Computed values

Calculations on MgHgZn2Te4 (P3m1) (-3% biaxial strain in the (0001) plane) with GGA-PBEsol yield an energy relative to the unstrained structure of 14.57 meV atom⁻¹ and an average in-plane stress (tensile positive) of -2.606 GPa.